HSE06 gives Ag$_{2}$Al [Fm$\bar{3}$m, No. 225] a DOS near E$_{F}$ (about ±0.2 eV) of 0.345 states/eV per atom and an average electron speed at the Fermi level of 13.33 10⁵ m/s. HSE06 gives HfPd2Zn [P63/mmc] a DOS near E$_{F}$ (about ±0.2 eV) of 0.446 states/eV per atom. WC gives YCu$_{5}$Te [P4/mmm, No. 123] (on the lattice of YPd5Te) a DOS near E$_{F}$ (about ±0.2 eV) of 0.428 states/eV per atom. vdW-DF-cx predicts that PdCuO2 [C2/m] has a DOS near E$_{F}$ (about ±0.2 eV) of 0.155 states/eV per atom. vdW-DF2 predicts that MgCuAl [Imma, No. 74] (at 20 GPa) has a DOS near E$_{F}$ (about ±0.2 eV) of 0.205 states/eV per atom. LDA predicts that Zr$_{3}$Ti$_{3}$Ge$_{2}$Si [P$\bar{6}$2m, No. 189] has a DOS near E$_{F}$ (about ±0.2 eV) of 0.637 states/eV per atom. r2SCAN gives YPdAg$_{4}$ [F$\bar{4}$3m, No. 216] a DOS near E$_{F}$ (about ±0.2 eV) of 0.628 states/eV per atom, an orientationally averaged unscreened plasma frequency of 4.763 eV and a ρ$_{0λ}$ averaged over transport directions of 12.66 10⁻¹⁶ Ω m². rev-vdW-DF2 gives Zr$_{5}$Al [Cmmm, No. 65] a DOS near E$_{F}$ (about ±0.2 eV) of 1.124 states/eV per atom. OFR2 predicts that Sc$_{4}$ZrC$_{4}$ [I4/m, No. 87] has a DOS near E$_{F}$ (about ±0.2 eV) of 0.697 states/eV per atom. LDA predicts that GaIn$_{2}$SbTe$_{6}$ [Pm, No. 6] has a DOS near E$_{F}$ (about ±0.2 eV) of 0.337 states/eV per atom. BEEF-vdW predicts that V3PtN [Pm-3m] has a DOS near E$_{F}$ (about ±0.2 eV) of 0.980 states/eV per atom, an isotropic shear modulus μ (Hill approximation) of 120.4 GPa, an E$_{VRH}$ of 309.9 GPa, an elastic stiffness c11 of 423.1 GPa, an elastic stiffness c12 of 151.8 GPa and an elastic stiffness c44 of 111.2 GPa. HSE06 predicts that Ge$_{2}$SiC [Pmm2, No. 25] (-1.5% biaxial strain in the (001) plane) has a DOS near E$_{F}$ (about ±0.2 eV) of 0.204 states/eV per atom and an average electron speed at the Fermi level of 10.04 10⁵ m/s.